Calculated properties

Crystal, Space group, System, observed, Functional, Remark, Surface energy [J/m2]
orthorhombic RuB₂, -, "(100) face, 4.3 Å thick", -, DFT (LDA), doubtful: it includes the strain energy of another functional's geometry, 3.56
A-type Y₂O₃, -, "(0001) face, 5.9 Å thick", "Y2O3 (cubic, Ia-3): mean surface energy 1.66 J/m² (surface enthalpy)", DFT (r2SCAN), doubtful: it includes the strain energy of another functional's geometry, 0.95
MoP2, Cmc21, "(010) surface, 16.7 Å film", -, DFT (PBEsol), -, 1.59
Bi₃SbSe₃Te₃, Cm, "(010) face, 4.2 Å thick", -, DFT (PBE), doubtful: it includes the strain energy of another functional's geometry, 0.29
MnP, Pnma, "(001) surface, 11.6 Å film", -, DFT (r2SCAN), doubtful: it includes the strain energy of another functional's geometry, 1.78
Cs₂TiBrICl₄, I4mm, "(100) face, 3.7 Å thick", -, PET-OMat-S (machine-learned potential), -, 0.08
FeB-type YNi, -, "(010) face, 8.2 Å thick", -, DFT (PBE), doubtful: it includes the strain energy of another functional's geometry, 1.27
YTe, P6₃/mmc, "(11-20) face, 10.6 Å thick", -, DFT (PBE), -, 0.71